First-principles data

Formula & Space group & Functional & Result \\
\hline
BaLaCo2O5 & Pmma & r²SCAN+U & V/N 14 Å3/atom \\
CsAlI4 & I-42m & HSE06 hybrid DFT & computed minimum direct band gap 4.45 eV \\
Zr$_{2}$C & R$\bar{3}$m, no. 166 & rev-vdW-DF2 & crystallographic density D$_{x}$ 6.33 g/cm³; decomposition energy ΔE$_{d}$ (compound minus competing phases) 19 meV/atom; total DOS at the Fermi energy 0.53 per eV per atom \\
Fe$_{2}$IBr$_{3}$ & P1, no. 1 & PBE+U & E$_{form}$ -0.7 eV per atom \\